First-principles data

Crystal & System & Functional & Remark & net Ru GPC at 100 °C [atoms/nm²] & net Ru GPC at 200 °C [atoms/nm²] & net Ru GPC at 300 °C [atoms/nm²] \\
\hline
thermal ALD of Ru on Ru(0001) from Ru(MeCp)2, then NH3, then H2 & doses: 10 Pa for 2 s then 100 Pa for 10 s then 100 Pa for 10 s, with 5 s purges & a mean-field microkinetic model on r2SCAN+rVV10//rev-vdW-DF2 (worse than guessing on published processes) & this model missed its lab check; the model has no sink for the precursor's carbon, so any that stays limits growth; no growth of Ru, with solid C favoured; that may be false, as this functional puts deposition too far uphill & 0.00 & 0.00 & 0.00 \\